{"formula": "TaSn2S4Se2", "sg": "C2/m", "case": "neutral S vacancy (next to 1 Sn and 2 Ta), supercell of 27 atoms", "xc": "r2SCAN+D3(BJ)", "mean outward shift of the defect site's first shell of neighbours [Å]": 0.324, "largest shift of a host atom [Å]": 0.581}
{"formula": "Zr2Nb2Pd", "sg": "I4/mmm", "case": "neutral Zr-on-Pd antisite, 25-atom cell", "xc": "r2SCAN", "mean outward shift of the defect site's first shell of neighbours [Å]": 0.057, "largest shift of a host atom [Å]": 0.114}
{"formula": "Nb3Te2", "sg": "I4/mmm", "case": "neutral Nb-on-Te antisite, 25-atom cell", "xc": "r2SCAN+D3(BJ)", "mean outward shift of the defect site's first shell of neighbours [Å]": 0.019, "largest shift of a host atom [Å]": 0.230}
{"formula": "VNbW2O10", "sg": "P4mm", "case": "neutral O vacancy (next to 1 V and 1 W), 28-atom cell", "xc": "r2SCAN", "mean outward shift of the defect site's first shell of neighbours [Å]": 0.744, "largest shift of a host atom [Å]": 1.385}